Computed values

compound & symmetry & case & theory & remark & result \\
\hline
zircon-type GdVO$_{4}$ & - & paired Gd-on-V and V-on-Gd antisites, charge: 0 & r²SCAN & ends as another defect, in which an exchanged atom lies far from the site that it was given & ΔE for site exchange of a nearby atom pair 6.52 eV \\
Mg$_{2}$B$_{24}$C & P$\bar{4}$n2 & (001) surface, terminated by a half-occupied layer of B, with 10 B beneath, from the bulk band edges & HSE & - & E$_{vac}$ − E$_{CBM}$ 2.99 eV \\
β-RbSmMo$_{2}$O$_{8}$ & - & Sm monovacancy (VSm) & r²SCAN with HSE06 band edges & further charges may be stable; 4f levels left out & charge-state transition level (+/0) referenced to the VBM 1.01 eV; charge-state transition level (+/0) under the CBM 4.10 eV; charge-state transition level (0/-) referenced to the VBM 2.23 eV; charge-state transition level (0/-) under the CBM 2.87 eV; charge-state transition level (-/2-) referenced to the VBM 2.45 eV; charge-state transition level (-/2-) under the CBM 2.65 eV \\
WC-type MoN & P$\bar{6}$m2 & dilute O-on-N substitution (ON) & r²SCAN & with a chemical potential of -1.09 eV for the replaced atom & solution energy relative to the elemental solute -1.53 eV \\
perovskite SrHfS3 & Pnma & Eu on Sr's site & r²SCAN with HSE06 band edges & - & free-to-bound emission linewidth at room temperature (electron capture in charge state +1) 0.28 eV \\
magnesium mercury telluride (MgHgTe$_{2}$) & R3m & (01$\bar{1}$8) surface, MgHgTe$_{2}$-terminated, with MgHgTe$_{2}$ beneath, from the bulk band edges & HSE & - & E$_{vac}$ − E$_{CBM}$ 4.69 eV \\
L10 FePt & P4/mmm & dilute Mo impurity & r²SCAN & it replaces Fe; with a chemical potential of -0.43 eV for the replaced atom & solution energy relative to the elemental solute -0.18 eV \\
magnesium cadmium telluride (MgCdTe$_{2}$) & P$\bar{4}$m2 & Li-on-Mg substitution (LiMg), in the growth environment that most promotes this defect & r²SCAN+rVV10 with HSE06 band edges & further charges may be stable & formation energy ΔE$_{f}$ with the Fermi level at the center of the bandgap 0.22 eV \\